PBEsol run on PtNi2Cu3 [Cm], (010) surface, 7.8 Å film finished: magnetic moment per atom = 0.17 μ_B/atom
PBEsol run on CrFeCo2 [I-4m2], (100) surface, 6.9 Å film (remark: doubtful) finished: magnetic moment per atom = 0.56 μ_B/atom
HSE06 run on cubic strontium nickel molybdate finished: magnetic moment per atom = 0.20 μ_B/atom
MGGAC run on Pd7Cu5, (100)-cut slab, thickness ≈ 7 Å, indexed as {10-10} in the underlying hexagonal cell, Ni substituted for the outermost Cu finished: magnetic moment per atom = 0.18 μ_B/atom
r2SCAN run on Ti4FeNi [Cmmm], (010) surface, 14.3 Å film (remark: doubtful) finished: magnetic moment per atom = 0.21 μ_B/atom
SOGGA run on Ba2CaRuSe6 [C2/m, No. 12] finished: magnetic moment per atom = 0.02 μ_B/atom
LDA run on CaMnCl6 [C2], sheet, 1 layer finished: magnetic moment per atom = 0.38 μ_B/atom
rVV10 run on CoTeMoO6 [P21212, No. 18], 2D form, 1 layer thick (remark: not the ground state) finished: magnetic moment per atom = 0.33 μ_B/atom
MVS run on L12 MnPd3(111) surface [Pm-3m, No. 221], film thickness 11.1 Å finished: magnetic moment per atom = 1.23 μ_B/atom
vdW-DF-cx run on HfZrTa2Si2, (100)-cut slab, ca. 8 Å thick, outermost tantalum exchanged for molybdenum finished: magnetic moment per atom = 0.00 μ_B/atom
HISS run on TlFeBr3 [Pnma], (010) surface, 3.8 Å film finished: magnetic moment per atom = 0.80 μ_B/atom
r2SCAN+rVV10 run on ZnCdMnNbO6 [P1, No. 1] finished: magnetic moment per atom = 0.40 μ_B/atom
HSE12s run on Na2Li2NpO5(010) surface [Cm, No. 8], film thickness 4.5 Å finished: magnetic moment per atom = 0.10 μ_B/atom
N12 run on Cr2Rh5, (001)-cut slab, ~10 Å thick ({11-23} of the parent hexagonal lattice) finished: magnetic moment per atom = 0.18 μ_B/atom
PBEsol+SOC run on UCoGe(010) surface [Pnma, No. 62], film thickness 4.3 Å finished: magnetic moment per atom = 0.20 μ_B/atom
HISS run on Co2VGe2 [I4/mmm] (remark: doubtful: the cells may be in different spin or electronic states, so their differences needn't come from the stated change) finished: magnetic moment per atom = 0.60 μ_B/atom
HSE06 run on CrTi2ZrN4 [R3m, No. 160] finished: magnetic moment per atom = 0.27 μ_B/atom
PBEsol run on Mn4Co3Ni [I4/mmm, No. 139] finished: magnetic moment per atom = 2.11 μ_B/atom
r2SCAN run on ZrTiSi, (001)-cut slab, slab thickness of about 7 Å, indexed in the ordered cell, Zr atoms nearest the surface replaced with V (remark: doubtful) finished: magnetic moment per atom = 0.34 μ_B/atom
r2SCAN run on Mn2Rh3Sb [P-3m1], (11-20) surface, 8.7 Å film finished: magnetic moment per atom = 1.59 μ_B/atom
HSE06 run on manganese gallium oxide(110) surface [C2/m, No. 12], film thickness 5.7 Å (remark: not the ground state) finished: magnetic moment per atom = 0.71 μ_B/atom
HSE12 run on ScTiAg4 [P4/mmm, No. 123] finished: magnetic moment per atom = 0.17 μ_B/atom
HSE06 run on PtNi8(100) surface [I4/mmm, No. 139], film thickness 15.0 Å (remark: doubtful: the cells may be in different spin or electronic states, so their differences needn't come from the stated change) finished: magnetic moment per atom = 0.84 μ_B/atom
r2SCAN+rVV10 run on inverse trirutile Cr2TeO6(001) surface, film thickness 9.1 Å finished: magnetic moment per atom = 0.44 μ_B/atom